Computed values

According to rev-vdW-DF2 on r²SCAN+rVV10 geometries, single Cu adatom on a free-standing pristine InSe monolayer (remark: the same calculation in r2SCAN+rVV10 missed its lab check; may not be converged) has a transition-state energy for penetration relative to the free atom of -1.13 eV. At the LDA level, monoclinic P21/c HfO2 co-doped with Gd (6.25%) and Nb (6.25%) on the cation sublattice (fully relaxed Hf28Gd2Nb2O64 supercell, one special quasi-random structure) (remark: not checked against measurements) shows an average high-frequency dielectric constant ε∞ of 5.10. At the r²SCAN+rVV10 level, pseudomorphic Ni on Pt(110) (remark: this method missed its lab check on wetting; the slab's magnetism may be an artefact; two layers have merged into one denser, buckled layer) shows a film growth energy per atom for monolayer 3, referenced to the relaxed bulk metal of -0.05 eV. According to rev-vdW-DF2, H2* dissociation to 2 H* on Ir(111) pre-covered with 7.8 F atoms/nm² (surface cell area 1.03 nm²) has a H–H distance at the transition state (breaking bond) of 1.13 Å, an absolute value of the transition-state imaginary frequency, frozen slab of 368 cm⁻¹, a q_ads(TS), net Bader charge of 0.14 e and a zero-point vibrational energy correction to the forward reaction barrier of -0.07 eV. According to PBE0-D3(BJ), the gas-phase reaction NbEt5 → NbEt4 + Et (remark: not checked against measurements) has a bond strength as the dissociation enthalpy at T = 298 K of 172.7 kJ/mol and a reaction entropy at 298 K and 1 bar of 245 J/(mol K). According to r²SCAN, a Ta atom (bonded to 3 O at 1.99 to 2.12 Å and 5 N at 2.19 to 2.52 Å; bonded to the added O; 0.5 Å outside the electrode's outer plane) at interstitial O (2.2 Å into the amorphous HfO2 from the electrode's outer plane) in a stack of sandwich of non-crystalline HfO2 between TaN(001) slabs (oxygen content raised by 4.8 atoms per nm²) (remark: one small model of the interface; the stack has a lower, rebuilt form) has a ground-state Bader charge of Ta of 2.61 e. According to HSE, interstitial chromium (Cr(i)) in B-tantalum pentoxide (remark: a lower state may be missing; this method missed its lab check on levels) has a spectral width of the emission at room temperature (e⁻ capture, initial q = +4) of 0.77 eV. At the B3LYP-D4/C-PCM level, Al-N bond breaking by acid hydrolysis (H3O⁺, aqueous) in the Al(OH)2(H2O)-NHAl(OH)2(H2O) cluster model of AlN (hydrolysis reaction, 3 additional explicit waters, etchant concentration 1 mol/L) (remark: this method missed its lab check; the metal has fewer neighbors than in many solids, so may react far more easily than its film; the metal may hold too few waters; ωB97M-V's barriers on metals are below measured ones; forms with a further bridge, which can be much lower, were left out) shows a Gibbs free energy increase at 25 °C between the two points that define the ωB97M-V barrier of 61.0 kJ/mol. According to ωB97X-D3(BJ), gaseous MeOCH2CH2OMe⁺ (doublet, cation of: 1,2-dimethoxyethane) has a q_Hirshfeld per CH3 group of 0.27 e, a least positive oxygen partial atomic charge (Hirshfeld) of -0.05 e, a most positive O net atomic charge by Hirshfeld partitioning of -0.03 e, a lowest sum of Hirshfeld atomic charges over one CH2 group of 0.27 e, a highest Hirshfeld charge on any CH2 group of 0.28 e and a Hirshfeld spin density on each CH3 group of 0.05. According to PW6B95-D3(BJ)//ωB97X-D3(BJ), the reactant complex of the gas-phase oxidative addition Ru(CH3)Cp(CO) + HCl → RuH(CH3)CpCl(CO) (spin-zero state) (remark: not checked against measurements) has an enthalpy at 298 K with respect to the infinitely separated reactants of -44.6 kJ/mol. According to LAK on r²SCAN geometries, an H atom (neighbours Ga at 1.56 Å (which has 3 O), In at 2.22 Å (4 O); nearest O at 2.48 and 2.73 Å) at an O vacancy holding one H (charge -1; as H on metal; the missing O was bonded to 1 In, 1 Ga and 1 Zn; nearest metals Ga at 1.7 Å, In at 2.1 Å, Zn at 2.5 Å, Ga at 2.9 Å and Ga at 3.1 Å) in amorphous indium gallium zinc oxide with an atomic ratio of In:Ga:Zn = 1:2:1 (remark: such values missed their lab check, which had only other elements; a learned potential made the glass; it may ionize in a larger cell; metals trap two of the electrons, and in HSE06 such forms are almost never as stable as charge +1) has a ²H quadrupole coupling constant C_Q of 0.075 MHz and a quadrupolar asymmetry parameter ηQ of 0.16. According to r²SCAN, an O atom (neighbours Zn at 1.96 Å (which has 4 O), Zn at 1.97 Å (4 O), Zn at 2.01 Å (4 O), Zn at 2.02 Å (4 O); 2.6 Å from the defect) at interstitial H (charge 0; as H on metal; nearest metals Zn at 1.7 Å, In at 2.4 Å, Zn at 2.8 Å, In at 2.9 Å and Zn at 3.1 Å) in a-InZnO (In:Zn = 1:2) (remark: a learned potential made the glass; the structure isn't a minimum in HSE06; this form is never the stable one in HSE06) has a spin-up minus spin-down s-electron count in the atomic PAW sphere of 0.003 electrons and a np↑ − np↓ within the atomic PAW sphere of 0.085 electrons. At the r²SCAN+rVV10 level, a free-standing (110) film of 8 cation layers cut from polar orthorhombic (Pca21) Hf0.5Zr0.5O2 (polar axis c, Hf and Zr in alternate planes, with 1 HCl taken up on each face per 37 Å² cell) (remark: not checked against measurements) shows a mean nearest-neighbor cation–anion distance in cation layer 1 from the surface (two-face average) of 2.134 Å, a mean nearest-neighbor cation–anion distance in cation layer 2 from the surface (two-face average) of 2.133 Å, a mean nearest-neighbor cation–anion distance in cation layer 3 from the surface (two-face average) of 2.135 Å and a mean nearest-neighbor cation–anion distance in cation layer 4 from the surface (two-face average) of 2.138 Å. According to B2GP-PLYP-D3(BJ)//ωB97X-D3(BJ), the gas-phase dissociation ZrMe(OMe) → Zr(OMe) + CH3 (remark: not checked against measurements; a ground state's spin is unsure; spin-contaminated) has a bond strength (BDE, 0 K) of 2.76 eV. According to RPBE + dilute-defect thermodynamics, a zirconium interstitial (Zr(i)) in hexagonal Zr4Al3 in P6/mmm (lowest-energy non-dumbbell interstitial found, in an open site) (remark: not checked against measurements) has an effective formation energy at 300 °C in the stoichiometric crystal of 4.90 eV, an E_f^eff (300 °C, 0.2 at.% excess Al) of 5.51 eV and an E_f^eff (300 °C, 0.2 at.% excess Zr) of 4.29 eV. According to transition-state theory on PBE0-D3(BJ) with Lindemann falloff, the gas-phase reaction CH2CHCHCH2 → CH2CCCH2 + H2 (remark: the same calculation in ωB97M-V missed its lab check on main-group rates) has a log10 of the first-order rate constant in s⁻¹ at 300 °C under 100 Pa of N2 of -28.7. According to GGA-PBEsol, a 3-atom tungsten cluster on the α-cristobalite SiO2(101) surface functionalized with 4.9 NH2 groups per nm² (lowest-energy isomer identified, without surface reaction) (remark: the same calculation in r2SCAN+rVV10 missed its lab check; may include a change of the surface itself; rests on an intact structure that is metastable against reacting with the surface; the surface is metastable, as it has a lower form) has an average adatom–adatom binding energy per atom of the cluster, isolated-adatom reference (positive = attractive) of 3.28 eV and a binding energy of one atom to the rest of the adsorbed cluster, relative to an isolated adatom (positive if bound) of 4.90 eV. At the GGA-PBEsol level, the step along [1-10] on the (110) surface of Mo in Im-3m (unreconstructed, one layer high, from the vicinal (5 5 -2) surface with terraces 7.8 Å wide, for the Mo atom with 11 neighbours within 3.25 Å) shows a z − z_bulk (z along the outward normal of the vicinal surface) of -0.01 Å, an average bond length change relative to bulk of -0.9 % and an occupied d-band center relative to the Fermi level of -2.53 eV. According to PBEsol (partly with r²SCAN force constants) + T-matrix and Boltzmann transport, interstitial arsenic (As(i)) in aluminum nitride (defects of charge -1 at 1×10²⁰ cm⁻³, 300 K, single-mode relaxation time approximation, no scattering by free electrons or holes) (remark: the same calculation in r2SCAN missed its lab check on dopants that give free carriers; the defect's scattering is probably a little low; rough, as an atom is too loosely held to be harmonic) has a frequency below which phonons carry 50% of the heat of 6.9 THz and a phonon mean free path at 50% cumulative thermal conductivity of 28 nm. At the ωB97M-V//r²SCAN+rVV10 level, O3 on the fluorinated (001) surface of monoclinic HfO2 carrying 7.6 bridging F atoms per nm² (coverage 0.95 × 10¹⁴ cm⁻², molecular state) (remark: not checked against measurements; one of several forms of this termination; the surface is metastable, as it has a lower form) shows an adsorbate binding energy Eb (more negative = stronger binding) of -0.57 eV. At the r²SCAN level, a Ga atom (bonded to 4 O; 3.91 Å from the defect) at an O vacancy holding one H (charge -1; as H on metal; the missing O was bonded to 2 In and 2 Zn; nearest metals Zn at 1.8 Å, In at 2.1 Å, Zn at 2.1 Å, In at 2.4 Å and Ga at 3.3 Å) in a-InGaZnO4 obtained at a quenching rate of 270 K ps⁻¹ (remark: not checked against measurements; a learned potential made the glass; it may ionize in a larger cell; metals trap two of the electrons, and in HSE06 such forms are almost never as stable as charge +1; without the cell's charged background, about 0.2 eV higher per unit of positive charge; with the core hole its sign may differ) shows an initial-state Ga 1s core-level binding energy shift relative to the Ga average in the defect-free film of -0.06 eV and an initial-state gallium 1s core-electron binding energy minus that of the same atom without the defect of 0.04 eV. At the r²SCAN+rVV10 level, the Mo monomer on a monolayer of Ag strained pseudomorphically to W(110) (remark: the clean slab's structure differs between functionals; the added element's arrangement is assumed) shows a nearest-neighbor Ag distance at the saddle point of the minimum-barrier hop of 2.74 Å, an elevation above the unadsorbed surface's outermost atom at the activated state of the easiest hop of 2.25 Å, a Bader charge at the saddle point of the lowest-barrier hop of 0.37 e and an abs(ms) of the adatom from Hirshfeld partitioning, saddle point of the lowest-barrier hop of 4.53 μ_B. According to HSE06 on r²SCAN geometries, an O atom (bonded to 4 In at 2.09 to 2.40 Å) (the higher in coupling of 2 such) in amorphous In-Zn oxide (In:Zn = 5:1) (defect-free, quenched sample 2) (remark: such values missed their lab check; a learned potential made the glass) has a ¹⁷O quadrupole coupling C_Q (eQV_zz/h) of 4.95 MHz. At the ωB97M-V//ωB97X-D3(BJ) level, the gas-phase dissociation WCl5(NH2)⁻ → WCl5 + NH2⁻ (remark: not checked against measurements; far from the other functionals) shows an energy of dissociation at 0 K of 5.46 eV.